According to HISS, the Pd4Sn(100) surface in Fdd2, no. 43 (7.2 Å film) has a theoretical band-gap energy of 0.0 eV.